Computed values

compound	case	functional	remark	result
clean TiO2(110) (rutile)	etch step Br2(g) → Br (on 1 O) + Br (on 1 Ti) (Br2 breaking its Br-Br bond), A = 1.15 nm² per surface cell	transition-state theory on rev-vdW-DF2//r2SCAN+rVV10	not checked against measurements; sensitive to the slab's thickness	lg(r/s⁻¹) per free surface site at 25 °C, starting from the gas at a pressure of 1 Torr -4.5; lg(r/s⁻¹) per free surface site at 250 °C, starting from the gas at a pressure of 1 Torr -1.9; lg(r/s⁻¹) per free surface site at 600 °C, starting from the gas at a pressure of 1 Torr -0.3; log10 of the rate constant (s⁻¹) from the adsorbed state at 25 °C -2.8; log10 of the rate constant (s⁻¹) from the adsorbed state at 250 °C 3.6; log10 of the rate constant (s⁻¹) from the adsorbed state at 600 °C 7.0
Cl-terminated Si(100)-(2×1), one Cl per dimer atom	etch step (*Ge)2SiCl2 + HCl(g) → (*Ge)SiCl3 + *GeH (HCl breaking the Si-Ge back bond; once the site has reacted with 1 Cl2; Ge in place of two of the site's Si neighbours), A = 1.18 nm² per surface cell	transition-state theory on HSE06-D3(BJ)//r2SCAN+rVV10 with a ωB97M-V cluster correction	r2SCAN+rVV10 missed its lab check on barriers; a lower path may exist; includes the strain of a crowded layer	lg(r/s⁻¹) per free surface site at 25 °C, starting from the gas at a pressure of 1 Torr -31.5; lg(r/s⁻¹) per free surface site at 250 °C, starting from the gas at a pressure of 1 Torr -16.9; lg(r/s⁻¹) per free surface site at 600 °C, starting from the gas at a pressure of 1 Torr -9.0; log10 of the rate constant (s⁻¹) from the adsorbed state at 25 °C -25.2; log10 of the rate constant (s⁻¹) from the adsorbed state at 250 °C -9.7
α-cristobalite SiO2(101) with 4.9 single silanols per nm²	reaction O-WF5* + NH3 → O-WF4(NH2)* + HF (co-reactant's ligand exchange; following O-H* + WF6 → O-WF5* + HF; the grafted W is bonded to one O of the surface), 1.63 nm² cell	transition-state theory on r2SCAN+rVV10	this method missed its lab check on barriers; a higher saddle may lie on the way; a lower path may exist; the products lie above the transition state	log rate (base 10, s⁻¹ per free site) with the gas at 1 Torr as the initial state, at 100 °C -4.1; log rate (base 10, s⁻¹ per free site) with the gas at 1 Torr as the initial state, at 200 °C -3.1; log rate (base 10, s⁻¹ per free site) with the gas at 1 Torr as the initial state, at 300 °C -2.4; log rate (base 10, s⁻¹ per free site) with the gas at 1 Torr as the initial state, at 400 °C -1.8; log10 of the rate constant in s⁻¹ from the adsorbed state at 100 °C -2.2; log10 of the rate constant in s⁻¹ from the adsorbed state at 200 °C 1.0
(100)-oriented Si0.5Ge0.5 with every surface dimer passivated as Si–OH and Ge–H, on alternate sides of the dimer row	etch step (*Ge)(*GeH)(*Si)Si(OH) + HBr(g) → (*Ge)(*GeH)(*Si)SiBr + H2O(g) (HBr replacing OH), 1.22 nm² surface cell, reaction at Si breaking its 1.66 Å bond, initial-state bond distances 1.66 Å (O), 2.36 Å (Si), 2.40 Å (Ge) and 2.47 Å (Ge)	transition-state theory on HSE06-D3(BJ)//r2SCAN+rVV10 with a ωB97M-V cluster correction	r2SCAN+rVV10 missed its lab check on barriers; one random arrangement of the alloy	log10 of the rate of passage through the TS in s⁻¹ per free site from the gas-phase reactant at 1 Torr and 25 °C -4.4; log10 of the rate of passage through the TS in s⁻¹ per free site from the gas-phase reactant at 1 Torr and 250 °C -1.7; log10 of the rate of passage through the TS in s⁻¹ per free site from the gas-phase reactant at 1 Torr and 600 °C -0.1; log10 of the rate constant in s⁻¹ for reaction from the adsorbed state at 25 °C -0.5; log10 of the rate constant in s⁻¹ for reaction from the adsorbed state at 250 °C 4.9; log10 of the rate constant in s⁻¹ for reaction from the adsorbed state at 600 °C 7.8
bare CoSi2(111), ending in a Si-Co-Si trilayer	etch step HF(g) → F (on 1 Si) + H (on 1 Co and 1 Si) (HF breaking its H-F bond), 1.10 nm² cell	transition-state theory on rev-vdW-DF2//r2SCAN+rVV10	not checked against measurements	lg(r/s⁻¹) per free surface site at 25 °C, starting from the gas at a pressure of 1 Torr 2.5; lg(r/s⁻¹) per free surface site at 250 °C, starting from the gas at a pressure of 1 Torr 2.7; lg(r/s⁻¹) per free surface site at 600 °C, starting from the gas at a pressure of 1 Torr 3.0; log10 of the rate constant (s⁻¹) from the adsorbed state at 25 °C 7.8; log10 of the rate constant (s⁻¹) from the adsorbed state at 250 °C 9.4
otherwise hydrogen-covered (0001) face of 4H-SiC with bilayer steps	reaction C2H4(g) → C2H4* (addition to dangling bonds; one C atom bonds to each site) at two neighbouring atoms of a step's edge (bare C and bare C), lateral cell area of 2.62 nm²	transition-state theory on HSE06-D3(BJ)//r2SCAN+rVV10	r2SCAN+rVV10 missed its lab check on barriers; a spin crossing wasn't calculated; a structure isn't fully relaxed; its electronic state is in doubt	log rate (base 10, s⁻¹ per free site) with the gas at 1 Torr as the initial state, at 1100 °C 2.2; log rate (base 10, s⁻¹ per free site) with the gas at 1 Torr as the initial state, at 1350 °C 2.4; log rate (base 10, s⁻¹ per free site) with the gas at 1 Torr as the initial state, at 1600 °C 2.5
clean Ge(001)-(2×1) under −3.0% biaxial strain	reaction GeH4(g) → GeH3* + H* (dissociative adsorption) at the two atoms of one dimer (bare Ge and bare Ge), lateral cell area of 2.41 nm²	transition-state theory on HSE06-D3(BJ)//r2SCAN+rVV10	r2SCAN+rVV10 missed its lab check on barriers	log rate (base 10, s⁻¹ per free site) with the gas at 1 Torr as the initial state, at 300 °C 0.4; log rate (base 10, s⁻¹ per free site) with the gas at 1 Torr as the initial state, at 400 °C 0.8; log rate (base 10, s⁻¹ per free site) with the gas at 1 Torr as the initial state, at 500 °C 1.2; log10 of the rate constant in s⁻¹ from the adsorbed state at 300 °C 6.1; log10 of the rate constant in s⁻¹ from the adsorbed state at 400 °C 7.0; log10 of the rate constant in s⁻¹ from the adsorbed state at 500 °C 7.7
unpassivated β-Si3N4 (0001) surface	etch step *Si + *NH2 + HCl(g) → *Si-Cl + NH3(g) (HCl turning NH2 into NH3; once the site has reacted with 2 HCl), 1.50 nm² slab model	transition-state theory on r2SCAN+rVV10	not checked against measurements; the products lie above the transition state; the surface is metastable, as it has a lower form	log10 of the rate of passage through the TS in s⁻¹ per free site from the gas-phase reactant at 1 Torr and 250 °C 4.2; log10 of the rate of passage through the TS in s⁻¹ per free site from the gas-phase reactant at 1 Torr and 600 °C 3.8; log10 of the rate constant in s⁻¹ for reaction from the adsorbed state at 25 °C 4.0; log10 of the rate constant in s⁻¹ for reaction from the adsorbed state at 250 °C 7.8; log10 of the rate constant in s⁻¹ for reaction from the adsorbed state at 600 °C 9.9